DFT results

formula & symmetry & theory & remark & compression modulus [GPa] \\
\hline
Zn$_{2}$In$_{3}$GaO$_{8}$ & R$\bar{3}$m & PET-OMAD-S (machine-learned potential) & - & 153 \\
BaHfAu2Ga2 & P-6m2 & PBEsol & - & 82 \\
TaWCN & Pmn2$_{1}$ & PBEsol & - & 375 \\
Cd4SnS5 & I4/mmm & PBEsol & - & 77 \\
SrScGa & P4/nmm & PBEsol & - & 40 \\
Ga3AlSb2P2 & Cmm2 & PET-OMAD-S (machine-learned potential) & - & 62 \\
CuIrNi$_{2}$Al$_{4}$ & Pmm2 & MACE-MPA-0 (machine-learned potential) & - & 181 \\
Mn2SnTe4 & Cmmm & PET-OMat-S (machine-learned potential) & not the ground state & 38 \\
In2Ga5As7 & R3m & PET-OMAD-S (machine-learned potential) & - & 59 \\
Ca2ICl3 & Cm & PET-MAD-S 1.6+D3(BJ) (machine-learned potential) & - & 15 \\
Rb2LaBiSe4 & P2/m & PBEsol & - & 35 \\
TaPtZn$_{2}$ & P4mm & PBEsol & - & 166 \\
ScCuOS & R-3m & PBEsol & - & 137 \\
LaNi$_{2}$Al$_{3}$ & P6/mmm & HSE06 & - & 109 \\
CaPdRuGe$_{2}$ & I$\bar{4}$m2 & PET-OMat-S (machine-learned potential) & - & 98 \\
CdLaYAl & F$\bar{4}$3m & HSE06 & - & 57 \\